formula & space group & theory & volume [Å³ per atom] \\
\hline
rhombohedral SnZrCl$_{6}$ & R$\bar{3}$ & DFT (PBEsol) & 26.9 \\